Compound  System  Theory  Remark  Result
near-interface oxygen vacancy in a-Al₂O₃/a-InGaZn₄O₇  6.4 Å into the amorphous InGaZn4O7 from interface 1, at a site bonded to 1 Ga + 1 In + 2 Zn  hybrid DFT (HSE06)  one site in one model; the glass itself may hold the carrier; not converged with the cell's size; a lower structure may be missing; this method missed its lab check  (+2/0) charge transition level above the VBM of amorphous InGaZn₄O₇ 2.10 eV; E_CBM(a-InGaZn₄O₇) − ε(+2/0) 0.37 eV; (+2/0) charge transition level above the VBM of amorphous Al₂O₃ 1.78 eV; E_CBM(a-Al₂O₃) − ε(+2/0) 3.66 eV
an O vacancy with added 2 H near the interface of amorphous HfO2 on amorphous InGaZn4O7  1.8 Å into the amorphous InGaZn4O7 from interface 1  TASK  one site in one model; a metastable level in HSE06; the glass itself may hold the carrier; the same calculation in HSE06 missed its lab check  (+1/0) charge transition level above the VBM of amorphous InGaZn₄O₇ 1.97 eV